First-principles data

At the PBEsol level, KEuPSe4 (P21/m) shows an E_form of -1.0 eV atom⁻¹.